First-principles data

According to LAK on r2SCAN geometries, an O atom (bonded to 2 Ga and 2 Zn; to 2 Ga and 1 Zn without the defect; 3.08 Å from the defect) at an O vacancy (charge +2; the missing O was bonded to 1 In and 2 Ga; nearest metals Ga at 2.2 Å, In at 2.6 Å, Ga at 3.0 Å, Zn at 3.4 Å and In at 3.5 Å) in amorphous In-Ga-Zn-O (In:Ga:Zn = 1:3:2) (remark: such values missed their lab check; a learned potential made the glass; includes a lasting rearrangement of the glass) has a nuclear quadrupole coupling constant C_Q of ¹⁷O of 4.28 MHz. According to LAK on r2SCAN geometries, an O atom (bonded to 3 In and 1 Zn; 3.08 Å from the defect) at an O vacancy (charge 0; the missing O was bonded to 4 In; nearest metals In at 2.2 Å, In at 2.2 Å, In at 2.4 Å, In at 2.4 Å and In at 3.1 Å) in amorphous In-Ga-Zn-O (In:Ga:Zn = 4:2:3) (remark: such values missed their lab check; a learned potential made the glass; the sign means little, as η is near 1) has a nuclear quadrupole coupling constant C_Q of ¹⁷O of -1.77 MHz. At the HSE06 on r2SCAN geometries level, an O atom (bonded to 3 In and 1 Zn; 2.63 Å from the defect) at an O vacancy holding two H (charge 0; as two H on metals; the missing O was bonded to 3 In; nearest metals In at 2.0 Å, In at 2.1 Å, In at 2.3 Å, In at 2.8 Å and In at 3.3 Å) in In-Zn-O in the amorphous phase (In:Zn at. ratio 5:1) (remark: such values missed their lab check; a learned potential made the glass) shows a nuclear quadrupole coupling constant C_Q of ¹⁷O of 5.04 MHz. At the HSE06 on r2SCAN geometries level, an O atom (bonded to 1 In and 3 Zn; 3.82 Å from the defect) at interstitial H (charge -1; as H on metal; nearest metals In at 1.8 Å, In at 2.0 Å, In at 2.9 Å, Zn at 3.0 Å and Zn at 3.0 Å) in amorphous In-Ga-Zn-O (In:Ga:Zn = 1:1:2) (remark: such values missed their lab check; a learned potential made the glass; usually not the lowest form at this charge; includes a lasting rearrangement of the glass) shows a nuclear quadrupole coupling constant C_Q of ¹⁷O of -4.23 MHz. At the LAK on r2SCAN geometries level, an O atom (bonded to 2 In and 3 Zn; 3.65 Å from the defect) at interstitial H (charge -1; as H on metal; nearest metals In at 1.8 Å, In at 2.0 Å, In at 3.3 Å, Zn at 3.4 Å and Ga at 3.4 Å) in low-density amorphous structure of InGaZnO₄ at 5.53 grams per cubic centimetre (remark: such values missed their lab check; a learned potential made the glass; usually not the lowest form at this charge) shows a nuclear quadrupole coupling constant C_Q of ¹⁷O of -1.57 MHz. According to HSE06 on r2SCAN geometries, an O atom (bonded to 2 Ga and 1 Zn; 2.77 Å from the defect) at an O vacancy holding two H (charge 0; as two H on metals; the missing O was bonded to 1 In and 2 Ga; nearest metals Ga at 2.1 Å, Ga at 2.4 Å, In at 2.5 Å, Ga at 2.9 Å and Ga at 3.3 Å) in amorphous In-Ga-Zn oxide (In:Ga:Zn = 1:4:1) (remark: such values missed their lab check; a learned potential made the glass; the sign means little, as η is near 1) has a nuclear quadrupole coupling constant C_Q of ¹⁷O of 5.19 MHz. According to LAK on r2SCAN geometries, an O atom (bonded to 3 Ga; 3.19 Å from the defect) at an O vacancy (charge 0; the missing O was bonded to 1 In, 1 Ga and 1 Zn; nearest metals Ga at 1.4 Å, Zn at 1.5 Å, In at 2.8 Å, Ga at 3.3 Å and Zn at 3.5 Å) in amorphous In-Ga-Zn oxide (In:Ga:Zn = 1:1:4) (remark: such values missed their lab check; a learned potential made the glass) has a nuclear quadrupole coupling constant C_Q of ¹⁷O of 4.68 MHz. According to r2SCAN meta-GGA, an O atom (bonded to 3 Ga; 2.94 Å from the defect) at an O vacancy holding one H (charge -1; as H on metal; the missing O was bonded to 3 Ga; nearest metals Ga at 1.4 Å, Zn at 2.0 Å, Ga at 2.3 Å, Zn at 3.0 Å and Ga at 3.2 Å) in amorphous In-Ga-Zn-O (In:Ga:Zn = 1:2:1) (remark: such values missed their lab check; a learned potential made the glass; metals trap two of the electrons, and in HSE06 such forms are almost never as stable as charge +1) has a nuclear quadrupole coupling constant C_Q of ¹⁷O of 5.49 MHz and an EFG asymmetry parameter η of 0.55. According to LAK on r2SCAN geometries, an O atom (bonded to 2 Ga and 2 Zn; 3.18 Å from the defect) at an O vacancy (charge 0; the missing O was bonded to 1 In and 2 Ga; nearest metals In at 1.4 Å, Ga at 2.0 Å, Ga at 2.5 Å, Zn at 3.5 Å and Ga at 3.5 Å) in amorphous In-Ga-Zn-O (In:Ga:Zn = 2:3:1) (remark: such values missed their lab check; a learned potential made the glass) has a nuclear quadrupole coupling constant C_Q of ¹⁷O of -2.27 MHz. At the HSE06 on r2SCAN geometries level, an O atom (bonded to 3 In; 3.84 Å from the defect) at an O vacancy (charge +2; the missing O was bonded to 4 In; nearest metals In at 2.2 Å, In at 2.2 Å, In at 2.7 Å, In at 3.4 Å and In at 3.7 Å) in amorphous In-Ga-Zn oxide (In:Ga:Zn = 4:1:1) (remark: such values missed their lab check; a learned potential made the glass; includes a lasting rearrangement of the glass) shows a nuclear quadrupole coupling constant C_Q of ¹⁷O of 5.42 MHz. At the LAK on r2SCAN geometries level, an O atom (bonded to 5 In; 3.21 Å from the defect) at an O vacancy (charge 0; the missing O was bonded to 4 In; nearest metals In at 1.9 Å, In at 2.1 Å, In at 2.2 Å, In at 2.6 Å and In at 3.6 Å) in In-Ga-O in the amorphous phase (In:Ga at. ratio 2:1) (remark: such values missed their lab check; a learned potential made the glass; it may ionize in a larger cell) shows a nuclear quadrupole coupling constant C_Q of ¹⁷O of -1.86 MHz. At the HSE06 on r2SCAN geometries level, an O atom (bonded to 4 In; 3.90 Å from the defect) at interstitial H (charge -1; as a hydroxyl; nearest metals In at 2.6 Å, In at 2.6 Å, In at 2.7 Å, Ga at 2.8 Å and Ga at 2.9 Å) in amorphous In-Ga oxide (In:Ga = 3:1) (remark: such values missed their lab check; a learned potential made the glass; it may ionize in a larger cell; metals trap two of the electrons, and in HSE06 such forms are almost never as stable as charge +1) shows a nuclear quadrupole coupling constant C_Q of ¹⁷O of -3.07 MHz. At the HSE06 on r2SCAN geometries level, an O atom (bonded to 2 In and 1 Ga; 3.32 Å from the defect) at an O vacancy holding one H (charge -1; as H on metal; the missing O was bonded to 3 In and 1 Ga; nearest metals Ga at 2.0 Å, In at 2.3 Å, In at 2.3 Å, In at 2.8 Å and Zn at 3.5 Å) in amorphous In-Ga-Zn-O (In:Ga:Zn = 3:2:1) (remark: such values missed their lab check; a learned potential made the glass; it may ionize in a larger cell; metals trap two of the electrons, and in HSE06 such forms are almost never as stable as charge +1; includes a lasting rearrangement of the glass) shows a nuclear quadrupole coupling constant C_Q of ¹⁷O of 6.05 MHz. At the r2SCAN meta-GGA level, an O atom (bonded to 1 In and 3 Zn at 1.93 to 2.08 Å) in amorphous In-Ga-Zn-O (In:Ga:Zn = 5:1:6) (pristine, quenched model 4) (remark: such values missed their lab check; a learned potential made the glass) shows a nuclear quadrupole coupling constant C_Q of ¹⁷O of -2.66 MHz and an EFG asymmetry parameter η of 0.88. According to HSE06 on r2SCAN geometries, an O atom (bonded to 2 In and 1 Zn at 1.96 to 2.07 Å) in amorphous In-Ga-Zn-O (In:Ga:Zn = 2:1:1) (pristine, quenched model 2) (remark: such values missed their lab check; a learned potential made the glass) has a nuclear quadrupole coupling constant C_Q of ¹⁷O of 5.36 MHz. According to LAK on r2SCAN geometries, an O atom (bonded to 1 Ga and 3 Zn at 1.87 to 2.17 Å) in amorphous Ga-Zn oxide (Ga:Zn = 1:2) (defect-free, quenched sample 1) (remark: such values missed their lab check; a learned potential made the glass) has a nuclear quadrupole coupling constant C_Q of ¹⁷O of 1.99 MHz. According to HSE06 on r2SCAN geometries, an O atom (bonded to 2 Ga and 1 Zn; 2.94 Å from the defect) at an O vacancy holding two H (charge +2; as one H on metal and a hydroxyl; the missing O was bonded to 1 Ga and 3 Zn; nearest metals Ga at 1.8 Å, Zn at 2.1 Å, Zn at 2.3 Å, Zn at 2.8 Å and Zn at 3.3 Å) in amorphous In-Ga-Zn-O (In:Ga:Zn = 1:3:6) (remark: such values missed their lab check; a learned potential made the glass; the structure isn't a minimum in HSE06) has a nuclear quadrupole coupling constant C_Q of ¹⁷O of -5.15 MHz. At the HSE06 on r2SCAN geometries level, an O atom (bonded to 3 Ga; 3.44 Å from the defect) at interstitial H (charge +1; as a hydroxyl; nearest metals Ga at 2.5 Å, Ga at 2.5 Å, Zn at 2.6 Å, Zn at 2.9 Å and Ga at 3.1 Å) in Ga-Zn-O in the amorphous phase (Ga:Zn at. ratio 5:1) (remark: such values missed their lab check; a learned potential made the glass) shows a nuclear quadrupole coupling constant C_Q of ¹⁷O of 6.14 MHz. According to r2SCAN with semicore states, an O atom (bonded to 4 Zn at 1.92 to 2.03 Å) in In-Zn-O in the amorphous phase (In:Zn at. ratio 1:2) (pristine, quenched model 1) (remark: such values missed their lab check; a learned potential made the glass) has a nuclear quadrupole coupling constant C_Q of ¹⁷O of -1.08 MHz. According to HSE06 on r2SCAN geometries, an O atom (bonded to 2 In and 2 Zn at 1.94 to 2.14 Å) in amorphous In-Zn oxide (In:Zn = 1:1) (defect-free, quenched sample 1) (remark: such values missed their lab check; a learned potential made the glass) has a nuclear quadrupole coupling constant C_Q of ¹⁷O of 2.95 MHz. At the r2SCAN meta-GGA level, an O atom (bonded to 3 In and 1 Zn at 2.05 to 2.45 Å) in amorphous In-Ga-Zn-O (In:Ga:Zn = 3:1:2) (pristine, quenched model 2) (remark: such values missed their lab check; a learned potential made the glass) shows a nuclear quadrupole coupling constant C_Q of ¹⁷O of -2.50 MHz and an EFG asymmetry parameter η of 0.84. According to LAK on r2SCAN geometries, an O atom (bonded to 4 Zn; 3.70 Å from the defect) (the higher in coupling of 2 such) at interstitial H (charge -1; as a hydroxyl; nearest metals Zn at 2.3 Å, Zn at 2.4 Å, Ga at 2.5 Å, Zn at 2.5 Å and Zn at 2.6 Å) in Ga-Zn-O in the amorphous phase (Ga:Zn at. ratio 1:5) (remark: such values missed their lab check; a learned potential made the glass; it may ionize in a larger cell; metals trap two of the electrons, and in HSE06 such forms are almost never as stable as charge +1; includes a lasting rearrangement of the glass; the sign means little, as η is near 1) has a nuclear quadrupole coupling constant C_Q of ¹⁷O of -1.15 MHz. At the LAK on r2SCAN geometries level, an O atom (bonded to 3 Ga; 2.41 Å from the defect) at an O vacancy holding two H (charge +2; as one H on metal and a hydroxyl; the missing O was bonded to 4 Ga; nearest metals Ga at 1.8 Å, Ga at 2.1 Å, Ga at 2.2 Å, Ga at 2.4 Å and Ga at 3.3 Å) in a-Ga₂O₃ (remark: such values missed their lab check; a learned potential made the glass) shows a nuclear quadrupole coupling constant C_Q of ¹⁷O of 4.96 MHz. According to HSE06 on r2SCAN geometries, an O atom (bonded to 2 Ga and 1 Zn; 3.26 Å from the defect) at an O vacancy holding one H (charge -1; as H on metal; the missing O was bonded to 2 Ga and 2 Zn; nearest metals Ga at 1.1 Å, Ga at 1.7 Å, Zn at 2.5 Å, Ga at 3.2 Å and Zn at 3.4 Å) in Ga-Zn-O in the amorphous phase (Ga:Zn at. ratio 2:1) (remark: such values missed their lab check; a learned potential made the glass; metals trap two of the electrons, and in HSE06 such forms are almost never as stable as charge +1; includes a lasting rearrangement of the glass) has a nuclear quadrupole coupling constant C_Q of ¹⁷O of 6.29 MHz.